Computed values

Li₂Sn₂S₃ in C2/m / r2SCAN+rVV10 / quadrupole splitting of ¹¹⁹Sn 1.34 mm/s
NiAuSn₂ in P3̄m1 / r2SCAN+rVV10 / quadrupole splitting of ¹¹⁹Sn 0.62 mm/s